Computed values

DFT-r2SCAN run on amorphous InGaZnO4 (cooled at 3 K/ps), Ga atom (bonded to 4 O; 3.03 Å from the defect) (the higher in shift of 2 such) at an O vacancy (charge +2; the missing O was bonded to 1 In, 1 Ga and 1 Zn; nearest metals Zn at 2.3 Å, Zn at 2.8 Å, Ga at 3.0 Å, Ga at 3.0 Å and In at 3.2 Å) (remark: not checked against measurements; a learned potential made the glass; without the cell's charged background, about 0.2 eV higher per unit of positive charge; with the core hole its sign may differ) finished: Ga 1s binding energy shift without final-state effects, relative to the Ga average in the defect-free film = 0.26 eV, defect-induced initial-state shift in the Ga 1s binding energy of the same atom = -0.01 eV
DFT-r2SCAN run on amorphous In-Ga-Zn-O (In:Ga:Zn = 1:2:1), Ga atom (bonded to 5 O; 3.95 Å from the defect) at an O vacancy holding one H (charge +1; as H on metal; the missing O was bonded to 3 Ga; nearest metals Ga at 1.9 Å, Ga at 2.3 Å, Ga at 2.3 Å, Zn at 2.5 Å and Ga at 3.4 Å) (remark: not checked against measurements; a learned potential made the glass; without the cell's charged background, about 0.2 eV higher per unit of positive charge; with the core hole its sign may differ) finished: Ga 1s binding energy shift without final-state effects, relative to the Ga average in the defect-free film = -0.08 eV, defect-induced initial-state shift in the Ga 1s binding energy of the same atom = 0.02 eV
DFT-r2SCAN run on amorphous Ga2O3, Ga atom (bonded to 5 O; to 4 O without the defect; 3.53 Å from the defect) at interstitial H (charge -1; as H on metal; nearest metals Ga at 1.5 Å, Ga at 2.7 Å, Ga at 2.9 Å, Ga at 3.1 Å and Ga at 3.4 Å) (remark: not checked against measurements; a learned potential made the glass; usually not the lowest form at this charge; without the cell's charged background, about 0.2 eV higher per unit of positive charge; with the core hole its sign may differ) finished: Ga 1s binding energy shift without final-state effects, relative to the Ga average in the defect-free film = -0.22 eV, defect-induced initial-state shift in the Ga 1s binding energy of the same atom = -0.06 eV
DFT-r2SCAN run on amorphous In-Ga-Zn oxide (In:Ga:Zn = 1:1:2), Ga atom (bonded to 4 O; 3.21 Å from the defect) at an O vacancy holding one H (charge +1; as H on metal; the missing O was bonded to 1 Ga and 2 Zn; nearest metals Zn at 1.7 Å, Zn at 1.8 Å, Ga at 2.6 Å, Zn at 3.1 Å and Ga at 3.2 Å) (remark: not checked against measurements; a learned potential made the glass; without the cell's charged background, about 0.2 eV higher per unit of positive charge; with the core hole its sign may differ) finished: Ga 1s binding energy shift without final-state effects, relative to the Ga average in the defect-free film = -0.02 eV, defect-induced initial-state shift in the Ga 1s binding energy of the same atom = 0.06 eV
DFT-r2SCAN run on amorphous InGaO_x (In/Ga = 1/1), Ga atom (bonded to 4 O; 3.78 Å from the defect) at an O vacancy holding one H (charge +1; as H on metal; the missing O was bonded to 3 In; nearest metals In at 2.0 Å, In at 2.2 Å, In at 2.5 Å, Ga at 3.4 Å and In at 3.4 Å) (remark: not checked against measurements; a learned potential made the glass; without the cell's charged background, about 0.2 eV higher per unit of positive charge; with the core hole its sign may differ) finished: Ga 1s binding energy shift without final-state effects, relative to the Ga average in the defect-free film = 0.22 eV, defect-induced initial-state shift in the Ga 1s binding energy of the same atom = 0.07 eV
DFT-r2SCAN run on amorphous In-Ga-Zn oxide (In:Ga:Zn = 2:3:1), Ga atom (neighbours O at 1.81, 1.86 and 1.88 Å; H at 1.60 Å; nearest metal Zn at 3.06 Å; 1.6 Å from the defect) at an O vacancy holding one H (charge +1; as H on metal; the missing O was bonded to 2 In, 1 Ga and 1 Zn; nearest metals Ga at 1.8 Å, In at 2.1 Å, Zn at 2.5 Å, In at 2.5 Å and In at 3.6 Å) (remark: not checked against measurements; a learned potential made the glass; without the cell's charged background, about 0.2 eV higher per unit of positive charge; with the core hole its sign may differ) finished: Ga 1s binding energy shift without final-state effects, relative to the Ga average in the defect-free film = 0.31 eV, defect-induced initial-state shift in the Ga 1s binding energy of the same atom = 0.48 eV
DFT-r2SCAN run on amorphous In-Ga-Zn-O (In:Ga:Zn = 2:2:1), Ga atom (bonded to 5 O; to 4 O without the defect; 3.45 Å from the defect) at interstitial H (charge -1; as a hydroxyl; nearest metals Ga at 2.5 Å, In at 2.7 Å, Ga at 3.2 Å, In at 3.2 Å and Ga at 3.5 Å) (remark: not checked against measurements; a learned potential made the glass; it may ionize in a larger cell; metals trap two of the electrons, and in HSE06 such forms are almost never as stable as charge +1; includes a lasting rearrangement of the glass; without the cell's charged background, about 0.2 eV higher per unit of positive charge; with the core hole its sign may differ) finished: Ga 1s binding energy shift without final-state effects, relative to the Ga average in the defect-free film = -0.31 eV, defect-induced initial-state shift in the Ga 1s binding energy of the same atom = -0.39 eV
DFT-r2SCAN run on amorphous In-Ga-Zn oxide (In:Ga:Zn = 1:3:2), Ga atom (bonded to 4 O; 3.76 Å from the defect) at interstitial H (charge +1; as a hydroxyl; nearest metals Ga at 2.4 Å, In at 2.7 Å, In at 2.7 Å, Ga at 3.0 Å and Zn at 3.3 Å) (remark: not checked against measurements; a learned potential made the glass; without the cell's charged background, about 0.2 eV higher per unit of positive charge; with the core hole its sign may differ) finished: Ga 1s binding energy shift without final-state effects, relative to the Ga average in the defect-free film = 0.13 eV, defect-induced initial-state shift in the Ga 1s binding energy of the same atom = 0.06 eV